r2SCAN+rVV10 gives a full inhibitor layer of isopropanol (bound by iPrOH → C3H7O* + ½ H2) on bare molybdenum(110) (supercell area 1.54 nm², surface density 3.9 molecules per nm²) (remark: the full layer's count is a toss-up) a diameter of the widest opening once the most weakly held molecule is removed of 3.2 Å, a fraction of the surface covered by the molecules' van der Waals spheres of 0.89, a diameter of the widest opening of 1.2 Å and a mean height of the molecules' top atoms above the surface of 4.6 Å.
r2SCAN+rVV10 gives a full inhibitor layer of acetic acid (bound by AcOH → C2H3O2* + ½ H2) on bare tungsten(110) (supercell area 1.48 nm², surface density 7.4 molecules per nm²) a diameter of the widest opening once the most weakly held molecule is removed of 0.9 Å, a fraction of the surface covered by the molecules' van der Waals spheres of 0.98, a diameter of the widest opening of 0.5 Å and a mean height of the molecules' top atoms above the surface of 4.7 Å.
r2SCAN+rVV10 gives a full inhibitor layer of phenol (bound by phenol → C6H5O* + H*, opening a bond of the surface) on methylated a-SiO2 (SiOCH model) with 2.8 Si-CH3 and 1.4 OH per nm² (supercell area 1.45 nm², surface density 3.4 molecules per nm²) (remark: one patch of a glass that a learned potential made; the layer with a gap isn't in its best packing; the slab may have a lower form; this layer may not form) a diameter of the widest opening once the most weakly held molecule is removed of 3.8 Å.
r2SCAN+rVV10 gives a full inhibitor layer of hexamethyldisilazane (bound by SiMe3(NHSiMe3) + H* → SiC3H9* + SiC3H11N) on a-HfO2 with an OH site density of 6.7 sites/nm² (supercell area 1.19 nm², surface density 2.5 molecules per nm²) (remark: one patch of a glass that a learned potential made; this layer may not form) a diameter of the widest opening once the most weakly held molecule is removed of 5.0 Å, a fraction of the surface covered by the molecules' van der Waals spheres of 0.76, a diameter of the widest opening of 3.6 Å and a mean height of the molecules' top atoms above the surface of 3.5 Å.